[PBEsol] Ba2CuZn in P63/mmc, no. 194: DOS near EF (about ±0.4 eV) = 0.817 states/eV per atom
[HSE03] SnGe4Si in Pm, no. 6: DOS near EF (about ±0.4 eV) = 0.029 states/eV per atom
[r2SCAN] CrRh6Sn in P4/mmm, no. 123, neutral tin vacancy, simulation box of 32 atoms: DOS near EF (about ±0.4 eV) = 0.999 states/eV per atom, degree of spin polarisation around EF = 21.38 %, net spin magnetic moment per cell = 4.772 μ_B, highest spin magnetic moment among all atomic sites = 2.647 μ_B
[PBEsol] Ta2GaC MAX phase in P63/mmc, Pt substituting for Ga, 1 in 8: DOS near EF (about ±0.4 eV) = 0.356 states/eV per atom
[LDA] TiMo7 in P4/mmm, no. 123, neutral titanium-on-molybdenum antisite defect (site 4 of 4), simulation box of 32 atoms: DOS near EF (about ±0.4 eV) = 0.590 states/eV per atom
[LDA] AlB2-type scandium diboride, zinc replacing scandium, 1 in every 8 substituted: DOS near EF (about ±0.4 eV) = 0.273 states/eV per atom
[OFR2] Rh2Pt7 in P-31m, no. 162, neutral platinum vacancy (next to 10 Pt and 2 Rh), simulation box of 27 atoms: DOS near EF (about ±0.4 eV) = 1.511 states/eV per atom
[r²SCAN+SOC] Heusler HfCu2Al in Fm-3m, neutral Al vacancy, 32-atom cell: DOS near EF (about ±0.4 eV) = 0.302 states/eV per atom
[HSE06] Hf5ZrFeSn2 in Amm2, no. 38: DOS near EF (about ±0.4 eV) = 0.589 states/eV per atom, mixing energy relative to Zr6FeSn2 and Hf6FeSn2 in the P-62m structure = 9.966 meV atom⁻¹
[r²SCAN-L] SrMgAl3 in I-4m2, no. 119: DOS near EF (about ±0.4 eV) = 0.293 states/eV per atom
[HSE06] Sr2Au3CuGa4 in C222, no. 21, neutral interstitial copper, simulation box of 30 atoms: DOS near EF (about ±0.4 eV) = 0.341 states/eV per atom
[r2SCAN] MgIrP in Pnma: DOS near EF (about ±0.4 eV) = 0.301 states/eV per atom
[PBEsol] LaPd2Al3 in P6/mmm, no. 191, nickel replacing palladium, 1 in every 12 substituted: DOS near EF (about ±0.4 eV) = 0.501 states/eV per atom
[r2SCAN] CsO3 (cesium ozonide) in P21/c, no. 14: DOS near EF (about ±0.4 eV) = 0.661 states/eV per atom
[r²SCAN+rVV10] Heusler FeCo2Ge: DOS near EF (about ±0.4 eV) = 0.251 states/eV per atom, degree of spin polarisation around EF = 18.43 %, highest spin magnetic moment among all atomic sites = 3.138 μ_B
[rVV10] Ta4MoS3Se7 in Cm, no. 8, chlorine replacing sulfur (site 1 of 3), 1 in every 9 substituted: DOS near EF (about ±0.4 eV) = 0.554 states/eV per atom